monoclinic HfO2 in P21/c, Pd on Hf's site, charge -3, spin 1/2, about C1 symmetry, nucleus: O with 2 Hf at 1.94 to 2.05 Å and 1 Pd at 2.09 Å, 2.09 Å from the atom with the most spin by r2SCAN on HSE06 geometries → quadrupole coupling eQVzz/h of ¹⁷O -1.56 MHz, net spin on the atom (in its Voronoi cell) 0.047 electrons
monoclinic zirconia, substitutional technetium impurity at the zirconium site (TcZr), charge +1, spin 1, about C1 symmetry, nucleus: O with 1 Tc at 2.05 Å and 3 Zr at 2.18 to 2.31 Å, 2.05 Å from the atom with the most spin by r2SCAN on HSE06 geometries → quadrupole coupling eQVzz/h of ¹⁷O -4.12 MHz, net spin on the atom (in its Voronoi cell) 0.046 electrons